r²SCAN+rVV10 gives an O atom (bonded to H and C; donating 2 H bonds to O) of intact adsorbed acetylacetone (enol) on bare Cu2O(111) (coverage 0.81 per nm²) (remark: another termination may be more stable; the surface is metastable, as it has a lower form; includes a rearrangement of the slab) a bonded O–H distance of 1.00 Å, a bonded O–C distance of 1.31 Å, a shortest donated H···O hydrogen-bond length of 1.73 Å and a vertical position with respect to the top non-H surface atom prior to adsorption of 2.5 Å.
rev-vdW-DF2 gives the band of the bend of OH bonded to two Al and Ru (mixed with the bend of OH bonded to two Al; the highest in wavenumber of 3 such; one mode per cell) at the reacting site after the step O-H* + Ru(EtCp)2 → O-Ru(EtCp)* + EtCpH on hydroxylated α-Al2O3(0001), with 15.3 bridging OH per nm² (1.4 nm² cell) (remark: such values missed their lab check in r2SCAN+rVV10; the product may have lower forms) a band position (harmonic approximation) of 1096 1/cm.
TASK on r²SCAN+rVV10 geometries predicts that a ferroelectric o-phase (Pca21) Hf0.5Zr0.5O2 (001) layer between two grounded Mo (110) contacts (8 cation planes thick, ordered alloy, bcc Mo strained to fit the film, abrupt single-domain model, polarization counted from cubic fluorite, with W in place of all the outermost cations and 1 O added for each outermost cation at its top interface) (remark: not checked against measurements; such voltages were far off in lab checks, mostly with the wrong sign) has a built-in voltage Vbi (top minus bottom electron barrier, D = 0) of 0.66 V.
DFT (r2SCAN) predicts that an extra O atom in amorphous Ta4N5 (in one cell, at the most stable site, with nearby atoms Ta 2.13, Ta 2.15, Ta 2.25, Ta 2.33, N 2.44 Å away, without zero-point energy) (remark: not checked against measurements; a most stable site has a host atom moved to another place, and a lower one may have been missed; a learned potential made the glass) has a solution energy per atom at the energetically most favourable site, relative to spin-triplet O2(g) of -4.52 eV.
TASK predicts that O on N's site with added H near the interface of pseudomorphic Al0.25Ga0.75N on GaN(0001) (3.4 Å into the Al0.25Ga0.75N from interface 1, the Ga face, (0001), of GaN against Al0.25Ga0.75N) (remark: one site in one model; shallow levels aren't counted; its depth differs with its charge) has a stable charge state at the VBM of GaN of 2 e and a stable defect charge state at EF = EC of GaN of 0.00 e.
DD-r²SCAN predicts that Sb_Ga in GaSb-I (in its lowest form at each charge) (remark: not checked against measurements) has a double donor level (+2/+1) above Ev of 0.26 eV, a pressure coefficient of ε(+2/+1) − EV of 6 meV/GPa and a rate of change with pressure of EC − ET for the (+2/+1) level of 139 meV/GPa.
DFT (LDA) predicts that a parallel bilayer of CdI2-type ZnBr2 on SnSe2 in AbC CaB stacking (sites lettered from the bottom, anions in capitals, strained to a common lattice) (remark: not checked against measurements) has a relative energy with respect to AbC AbC stacking of 56.23 meV per unit cell, a vdW gap d_vdW (atomic plane to atomic plane) of 3.741 Å and a change in electrostatic potential from the bottom vacuum to the top vacuum of 72.9 mV.
DFT (r2SCAN) gives the recoil ejection of Si from the surface of bare NiSi(010), in the setting Pnma, whose b is the shortest axis (kick 25° from the outward normal at a random open azimuth to the Si atom, which has 4 Si-Ni and 1 Si-Si bonds to the surface and lies 0.01 Å below the highest atom, 1.13 nm² cell at 0 K) an average Si-Ni bond length to the surface before the kick of 2.33 Å, a length of its Si-Si bond to the surface (before the kick) of 2.46 Å, a Bader effective charge of the struck silicon atom before momentum transfer of 0.30 e, an avg. Bader charge (bonded Ni neighbors, pre-kick) of -0.44 e and an avg. Bader charge (bonded Si neighbors, pre-kick) of 0.50 e.
rev-vdW-DF2//r²SCAN+rVV10 predicts that the reaction 1/2 H2(g) → H(surface) on H-terminated 4H-SiC(0001) (one H per top Si atom) after adsorption of 12.2 H per nm² (0.98 nm² cell) (remark: r2SCAN+rVV10 missed its lab check on metals; a rebuilt layer, which a real surface needn't reach; on the hexagonally stacked one of this polytype's two terraces) has an integral reaction energy at this coverage, averaged from zero coverage of 0.18 eV and an avg. reaction energy, initial coverage 8.1 nm⁻², final coverage as stated of 0.22 eV.
LAK on r²SCAN geometries gives a Zn atom (bonded to 4 O; 3.20 Å from the defect) at an O vacancy holding one H (charge -1; as H on metal; the missing O was bonded to 5 Zn; nearest metals Zn at 2.0 Å, Zn at 2.0 Å, Zn at 2.2 Å, Zn at 2.4 Å and Zn at 2.5 Å) in amorphous gallium-zinc oxide (1:5 Ga:Zn) (remark: such values missed their lab check; a learned potential made the glass; it may ionize in a larger cell; metals trap two of the electrons, and in HSE06 such forms are almost never as stable as charge +1) a ⁶⁷Zn NQCC (C_Q) of -16.9 MHz.
HSE06 on r²SCAN geometries predicts that F-43m BAs containing 5.7×10²⁰ cm⁻³ of Mg_B defects (1.56% of B sites) (periodic array of neutral dopants, at the undoped r2SCAN lattice, no spin-orbit coupling) (remark: this method missed its lab check) has an optical effective mass m*_opt (undoped host, rigid bands, same hole concentration) of 0.334 m_e and an unscreened intraband plasma energy ħω_p of the dopant-free host with the Fermi level rigidly shifted to the same hole density of 1.53 eV.
r²SCAN ΔSCF on r²SCAN+rVV10 geometries gives a Cl atom (bonded to Si, and to Hf of the surface; accepting an H bond from O; one of 2 alike) of intact adsorbed SiCl4 on hydroxylated monoclinic HfO2(001), with 7.6 bridging OH per nm² (coverage 0.95 per nm²) (remark: its lab check passed, but had no case like this) a Cl 2p3/2 core ionization energy (relative to the vacuum level of the surface with no adsorbate, calibrated using one experimental peak) of 203.93 eV.
optB86b-vdW predicts that a bilayer of HfSSe (S-Hf-Se from the bottom) on GaSe midway between AbbA BaC and AbbA CbA stacking (sites lettered from the bottom, anions in capitals, strained to a common lattice) (remark: not checked against measurements; sensitive to the choice of valence shells) has a ΔE vs. AbbA BaC stacking of 7.10 meV per unit cell and a vdW gap d_vdW (atomic plane to atomic plane) of 3.224 Å.
r²SCAN+rVV10 predicts that the band of the O-H stretch of hydrogen-bonded OH bonded to Si (the 3rd highest in wavenumber of 3 such; one mode per cell) at the reacting site after the step O-SiMe3* + Sn(NMe2)4 → O-Sn(NMe2)3* + SiMe3(NMe2) (earlier: SiMe3(NMe2) binds at O-H and loses NMe2 as HNMe2) on α-cristobalite SiO2(101) surface with 4.9 single silanol groups per nm² (1.6 nm² cell) (remark: not checked against measurements; the product may have lower forms) has an absolute IR intensity A per cell (E-field perpendicular to the surface) of 690 km/mol.
hybrid DFT (HSE06) gives Rh_Ba in rhombohedral BaTiO3 (with the pure elements as reservoirs) (remark: a hybrid suits this metal reservoir poorly; not checked against measurements) a ΔEf(q = -1) with the Fermi energy at the VBM of 9.86 eV.
PBEsol on r²SCAN geometries gives migration of the rhenium interstitial in Ta4N3 (space group I4/mmm) (vacancy-ordered rock-salt structure) (remark: not checked against measurements) a migration barrier in all three dimensions of 2.82 eV and a dissolution energy of Re at the rate-limiting saddle point (reference: bulk rhenium) of 11.00 eV.